[HSE06] MgO (magnesia) (Fm3̄m, No. 225), native oxygen interstitial, charge -1, spin 1/2, about D3d symmetry, nucleus: Mg with 6 O at 1.85 to 2.25 Å, 1.85 Å from the atom with the most spin, mean of 6 alike (remark: this charge is never the stable one; the isotropic part lacks core polarization): magnesium-25 hyperfine interaction along the principal axis of weakest coupling = 2.59 MHz, intermediate-magnitude principal value of the ²⁵Mg hyperfine tensor = 3.15 MHz, magnesium-25 hyperfine interaction along the principal axis of strongest coupling = 3.42 MHz
[HSE06] diamond cubic Si (Fd-3m), Mg on Si's site, charge 0, spin 1, about C3v symmetry, nucleus: Mg with 4 Si at 2.49 to 2.61 Å, part of the defect, 2.58 Å from the atom with the most spin (remark: the isotropic part lacks core polarization): magnesium-25 hyperfine interaction along the principal axis of weakest coupling = 3.07 MHz, intermediate-magnitude principal value of the ²⁵Mg hyperfine tensor = 3.07 MHz, magnesium-25 hyperfine interaction along the principal axis of strongest coupling = 8.07 MHz